Calculated properties

4H-SiC, titanium interstitial, polytype 4H, +2 charge state, 2 unpaired electrons, without free-carrier scattering, defect density 1×10^20 cm^-3, averaged over all directions
functional: HSE06 (partly with r²SCAN force constants) + T-matrix and Boltzmann transport
remark: the same calculation in r2SCAN missed its lab check on dopants that give free carriers; the defect's scattering is probably a little low; leaves out scattering by the defect's spin or reorientation; from a small supercell, whose images affect the defect strongly
drop in κ_lat at T = 300 K: 51 %
extra thermal resistivity at T = 300 K: 2.2 m K/kW

zinc-blende GeSi (F-43m), interstitial P, ordered model, charge -1, no free-carrier scattering, 1e20 defects/cm³
functional: r²SCAN + T-matrix and Boltzmann transport
remark: this method missed its lab check on dopants that give free carriers; the real, disordered material conducts heat much less well
drop in κ_lat at T = 300 K: 77 %
extra thermal resistivity at T = 300 K: 26 m K/kW

cubic In2O3, manganese substitutional on indium, C2-symmetric In site, charge +1, 3 unpaired electrons, free-carrier scattering excluded, 1×10²⁰ defects cm⁻³
functional: HSE06 (partly with r²SCAN force constants) + T-matrix and Boltzmann transport
remark: the same calculation in r2SCAN missed its lab check on dopants that give free carriers; the defect's scattering is probably a little low; leaves out scattering by the defect's spin or reorientation
drop in κ_lat at T = 300 K: 7.2 %
extra thermal resistivity at T = 300 K: 6.1 m K/kW

cubic ZnTe (F-43m, cubic), tin substitutional on tellurium, 1E20 defects/cc, defect charge -2, free-carrier scattering off
functional: PBEsol (partly with r²SCAN force constants) + T-matrix and Boltzmann transport
remark: the same calculation in r2SCAN missed its lab check on dopants that give free carriers; the defect's scattering is probably a little low; the change in the bonds probably reaches beyond the atoms calculated
drop in κ_lat at T = 300 K: 31 %
extra thermal resistivity at T = 300 K: 21 m K/kW

beta-Si3N4 (P63/m), P on Si's site, charge -3, P relaxed off the site, like an interstitial beside a vacancy, no free-carrier scattering, 1e20 defects/cm³, averaged over directions
functional: r²SCAN + T-matrix and Boltzmann transport
remark: this method missed its lab check on dopants that give free carriers; the defect's scattering is probably a little low; may not be converged in the phonon mesh; this method makes the pure crystal's conductivity far too high; a defect's relative effect may be much too large
drop in κ_lat at T = 300 K: 59 %

diamond cubic Si, palladium interstitial, charge q = 0, n_def = 1×10²⁰ cm⁻³
functional: HSE06 (partly with r²SCAN force constants) + T-matrix and Boltzmann transport
remark: the same calculation in r2SCAN missed its lab check; rough, as an atom is too loosely held to be harmonic
drop in κ_lat at T = 300 K: 63 %
extra thermal resistivity at T = 300 K: 9.7 m K/kW

cubic diamond (C), substitutional tellurium, q = +1, S = 1/2, n_def = 1 × 10²⁰ cm⁻³, no scattering by free electrons or holes
functional: r²SCAN + T-matrix and Boltzmann transport
remark: this method missed its lab check on dopants that give free carriers; leaves out scattering by the defect's spin or reorientation
drop in κ_lat at T = 300 K: 85 %
extra thermal resistivity at T = 300 K: 2.4 m K/kW

B1 MgO, palladium substitutional on magnesium, neutral charge state, spin moment 2 μB, defect density 1×10²⁰ cm⁻³
functional: PBEsol (partly with r²SCAN force constants) + T-matrix and Boltzmann transport
remark: the same calculation in r2SCAN missed its lab check; leaves out scattering by the defect's spin or reorientation
drop in κ_lat at T = 300 K: 24 %
extra thermal resistivity at T = 300 K: 5.8 m K/kW